DFT results

| compound | space group | method | formation energy [eV/atom] |
|---|---|---|---|
| MoCrIr6 | No. 123 | DFT (r2SCAN) | -0.29 |
| LaAlSi2 | No. 62 | DFT (r2SCAN) | -0.48 |
| Sc2Pd5Au5 | No. 12 | DFT (r2SCAN) | -0.61 |
| Zr2Ni9Al | P4/mmm | DFT (r2SCAN) | -0.42 |
| Mo2TeSe3 | No. 6 | r2SCAN+rVV10 | -0.57 |
| Ca4BiAsN | Cmcm | r2SCAN+rVV10 | -1.16 |
| MgHgTe2 | No. 15 | r2SCAN+rVV10 | -0.54 |
| Y8Rh3Pt2 | Cmmm | DFT (r2SCAN) | -0.84 |